Nb₂ZrC₃ [P3̄m1] was studied in r2SCAN meta-GGA, where its ρph(300 K) along the best-conducting direction (r2SCAN) equals 28.21 uOhm cm, its resistivity anisotropy ρ_max/ρ_min (r2SCAN) equals 1.04, its electrical resistivity due to phonon scattering at 77 K, calculated with Ziman's formula and the r2SCAN functional equals 3.09 uOhm cm, its temperature coefficient of the phonon-limited resistivity at room temperature in r2SCAN equals 0.426 % per K, its r2SCAN Drude scattering time τ at room temperature equals 5.9 fs and its intraband plasma energy at the r2SCAN level equals 5.40 eV.